First-principles data

| crystal | space group | case | method | formation energy [eV] |
|---|---|---|---|---|
| MnP-type PtSi | - | Si_Pt^0 center, supercell of 32 atoms, under platinum-rich conditions | DFT-PBE | 4.36 |
| C3 Hf1 Ti2 | No. 164 | Va_Ti^0 center, 24 atoms per supercell, pure elements as reference | SevenNet-l3i5 (machine-learned potential) | 8.11 |